Computed values

[rev-vdW-DF2//r2SCAN+rVV10] H-covered Si(001)-2×1, reaction SnH4(g) + H* → SnH3* + H2(g) (exchange with a surface group; the two bonds swap partners) at a surface Ge atom next to Ge, 2.36 nm² cell (remark: not checked against measurements): adsorption energy before reaction (negative if bound) = -0.21 eV, ΔE_rxn from the separated reactants to the separated products = -0.69 eV, E(adsorbed products) − E(separated reactants), before desorption = -0.71 eV, E_des (product) = 0.02 eV
[HSE06 on r2SCAN geometries] amorphous oxide with a metal composition of In:Ga:Zn = 3:1:1, O atom (bonded to 2 In and 2 Zn at 2.00 to 2.21 Å), sample 4, generated by quenching, no defect introduced (remark: such values missed their lab check; a learned potential made the glass): electric quadrupole coupling constant C_Q of the O-17 nucleus = 2.51 MHz
[r2SCAN+rVV10] ZnF2(110), ligand transfer F* + AlCl(CH3)2 → Cl* + AlF(CH3)2, which hands Cl to a top Zn atom (originally bonded to 5 F), 1.65 nm² cell: difference in zero-point energy between the transition state and the adsorbed state (TS minus adsorbed) = 0.00 eV, ΔZPE‡ (separated reactants → TS) = 0.07 eV, zero-point energy contribution to the adsorption energy prior to reaction = 0.07 eV
[B2GP-PLYP-D3(BJ)//ωB97X-D3(BJ)] gas-phase dissociative attachment (e + V(NH2)2 → NH2⁻ + V(NH2)) (remark: not checked against measurements): thermochemical onset at 0 K = 3.12 eV
[r2SCAN+rVV10//rev-vdW-DF2] MoO2F2* → MoOF2* + O* on Mo(110) (remark: the same calculation in rev-vdW-DF2 missed its lab check; it probably has a faster way to split): activation energy from the adsorbed reactant = 0.19 eV, apparent activation energy relative to the gas-phase reactant = -4.35 eV
[transition-state theory on r2SCAN+rVV10] bare W(110), reaction Hf(MeCp)2Me(OMe) → Hf(MeCp)2(OMe)* + Me* (Hf(MeCp)2Me(OMe) = methoxo(methyl)bis(methylcyclopentadienyl)hafnium) at a full inhibitor layer of 3-hexyne (bound by hexyne → C6H9* + ½ H2; 3.4 per nm²), less one molecule per cell,, 1.48 nm² cell, gas at 10 Pa (remark: not checked against measurements; from a constrained structure, not a true saddle; with estimated vibrations): log10 of the forward prefactor in s⁻¹ at 250 °C, with the adsorbed state as the initial state = 9.7, log10 of the surface reaction rate constant relative to the adsorbed state, k in s⁻¹, T = 250 °C = -9.8
[optB88-vdW//rev-vdW-DF2] atomic O on O-precovered Ru(0001) (11.8 O/nm²), supercell area of 1.02 nm² (remark: the same calculation in rev-vdW-DF2 missed its lab check on clean surfaces): formation energy relative to H2O(g) and H2(g) = 0.54 eV, ΔE_ads relative to the clean surface (positive = weaker adsorption) = 1.22 eV
[LAK] PbTaS2 [No. 194], r2SCAN-optimized geometry: ballistic conductance per unit area across the (0001) plane = 0.153 ×10¹⁵ S/m², ballistic conductance per unit area across the (10-10) plane = 0.395 ×10¹⁵ S/m², ballistic conductance per unit area across the (11-20) plane = 0.376 ×10¹⁵ S/m², ballistic conductance per unit area across the (10-11) plane = 0.399 ×10¹⁵ S/m²
[a collision-limit estimate on r2SCAN-D4//PBE0-D3(BJ)] the gas-phase reaction CoCl2(C2H4) → CoCl2 + C2H4 (remark: not checked against measurements): log10 k_∞ (s⁻¹), upper bound, 200 °C = 7.9, log10 k_∞ (s⁻¹), upper bound, 300 °C = 9.3, log10 k_∞ (s⁻¹), upper bound, 400 °C = 10.3
[harmonic transition-state theory on rev-vdW-DF2] bond-breaking step SiH4* → SiH3* + H* on chlorine-precovered rhodium (111), 7.0 Cl nm⁻², supercell area of 1.01 nm² (remark: this method missed its lab check on clean surfaces' barriers): log10 of the reactive sticking coefficient at 300 °C, neglecting site blocking by the layer = 0.0
[PBEsol on r2SCAN+rVV10 geometries] CaZrO3 perovskite, (110)-oriented film under +2% biaxial strain, Pnma phase, pseudocubic axes with a ≤ b (remark: not checked against measurements): mean Born effective charge Z*_aa of O = -2.77 e, mean O BEC along b = -2.77 e, mean Born effective charge Z*_cc of O = -2.69 e
[transition-state theory on HSE06-D3(BJ)//r2SCAN+rVV10 with a CCSD(T) cluster correction] Si(110), with one H on each top Si atom, etch step (*Si)(*SiH)2SiH + NH3(g) → (*SiH)2SiH(NH2) + *SiH (NH3 breaking the Si-Si back bond), 1.25 nm² cell (remark: r2SCAN+rVV10 missed its lab check on barriers): log10(r/s⁻¹) for barrier crossing per vacant site from the gas at 1 Torr and 25 °C = -17.3, log10(r/s⁻¹) for barrier crossing per vacant site from the gas at 1 Torr and 250 °C = -8.9, log10(r/s⁻¹) for barrier crossing per vacant site from the gas at 1 Torr and 600 °C = -4.3, log10 of the rate constant in s⁻¹ for reaction from the adsorbed state at 25 °C = -11.6
[HISS] (001) silicon with a Si4O5N2 overlayer, Si dangling bond (backed by three Si, a centre of the Pb family) near the interface, in the silicon, 0.9 Å away from interface 1 (remark: one site in one model; one charge is only metastable; the same calculation in HSE06 failed its lab check): trap energy E_T − E_V for the +1/0 transition, referenced to the Si valence band = -0.07 eV, trap energy E_T − E_V for the 0/-1 transition, referenced to the Si valence band = 1.42 eV
[DFT-r2SCAN] amorphous InGaZnO4, O atom (bonded to 1 In and 2 Ga; 4.00 Å from the defect) at an O vacancy holding two H (charge 0; as two H on metals; the missing O was bonded to 2 In and 1 Zn; nearest metals In at 2.0 Å, In at 2.4 Å, Zn at 3.2 Å, Ga at 3.3 Å and Ga at 3.6 Å) (remark: not checked against measurements; a learned potential made the glass; with the core hole its sign may differ): O 1s BE shift (initial state only) vs. mean O BE of the defect-free film = -0.02 eV, O 1s BE shift (initial state only, same atom, defective minus pristine) = -0.05 eV
[r2SCAN with HSE06 band edges] c-In2O3, silver-on-indium substitution (Ag_In), 24d Wyckoff site with 6 oxygen neighbors, average site–O distance 2.19 Å (remark: such peaks were too low in GaN): photoluminescence peak energy for radiative recombination of a conduction-band electron with the defect in charge state +1 = 0.71 eV
[harmonic transition-state theory on rev-vdW-DF2] the reaction chain-C6* → CCCCC* + C* on Si-terminated C54-TiSi2(111), chain-C6: a chain of bare carbon atoms (remark: this method missed its lab check on barriers; the surface itself rearranges): log10 of the forward rate constant in s⁻¹ at 200 °C = 0.0, log10 of the forward rate constant in s⁻¹ at 300 °C = 2.4, log10 of the forward rate constant in s⁻¹ at 400 °C = 4.1, log10 of the reverse rate constant in s⁻¹ at 300 °C, per site at unit coverages = -0.1
[rev-vdW-DF2//r2SCAN+rVV10] amorphous WO3 slab with a surface OH density of 4.1 per nm², modeling the native oxide on tungsten, reaction O-H* + Hf(NMe2)4 → O-Hf(NMe2)3* + HNMe2 (Hf(NMe2)4 = tetrakis(dimethylamido)hafnium) at a full inhibitor layer of acetic acid (bound by AcOH + OH* → C2H3O2* + H2O; 3.4 per nm²), less one molecule per cell,, surface cell area 1.46 nm² (remark: not checked against measurements; its electronic state is in doubt; may be too low, as electrons probably enter the slab's coarsely sampled conduction band; one patch of a glass that a learned potential made): ΔE_rxn (separated reactants → separated products) = -1.19 eV
[RPBE ΔSCF on r2SCAN+rVV10 geometries] pristine copper (111) substrate, surface Cu atom (bonded to 9 Cu, and to O of the adsorbate; 0.1 Å above the adsorbate-free surface's top heavy atom; one of 6 alike) beside reacted O3 (split into O2 (on Cu) and O (on Cu)), at a coverage of 1.14/nm² (remark: other products may be lower): Cu 2p3/2 XPS peak position on a Fermi-referenced binding-energy scale calibrated with one measured line = 932.44 eV, Cu 2p3/2 relative binding energy (substrate line set to zero) = -0.37 eV
[ωB97M-V//ωB97X-D3(BJ)] gaseous NbCl4(SMe), name: tetrachloro(methanethiolato)niobium: ΔE for cation relaxation from the neutral equilibrium structure = -0.89 eV, ΔE_relax (anion, neutral geometry → anion geometry) = -0.38 eV
[DFT-PBEsol] perovskite SrTiO3, (001) film clamped to the lattice of SrMoO3, space group Ima2, pseudocubic axes a ≤ b (remark: not checked against measurements; the cell is polar, so this may be a frozen ferroelectric's response; omits the quantum motion that keeps real SrTiO3 non-polar): ionic polarization calculated from formal charges = 23.0 μC/cm²
[r2SCAN-D4//ωB97X-D3(BJ)] gas-phase dissociative electron attachment e⁻ + SiH2Me → SiHMe + H⁻ (remark: not checked against measurements): thermochemical onset at 0 K = 2.45 eV
[ωB97M-V//ωB97X-D3(BJ)] gas-phase dissociation ZrF4(py)⁺ (in loosely held pieces) → ZrF4 + pyridine⁺, py: pyridine (remark: not checked against measurements): energy change on dissociation at 0 K = 0.24 eV
[PBE0-D3(BJ)] gas-phase reaction SeMe(iBu) → SeMe + iBu: reactant Se-C distance to the leaving group = 1.950 Å, Σ(Wiberg-Mayer bond orders) to the leaving ligand = 0.99, relaxed force constant of the bond that breaks = 249 N/m, total Bader charge of the departing ligand in the reactant complex = -0.07 e, electronic dissociation energy to frozen fragments = 311 kJ mol⁻¹
[ωB97M-V//ωB97X-D3(BJ)] gaseous WF5(NHtBu), name: (tert-butylamido)pentafluorotungsten (remark: not checked against measurements; the ion is at best metastable): adiabatic IE = 9.34 eV